Crystal; Case; Theory; D(E) averaged from about 0.4 eV below to about 0.4 eV above EF [states/eV per atom]
Ta2BSe2; sheet; optB88-vdW; 0.343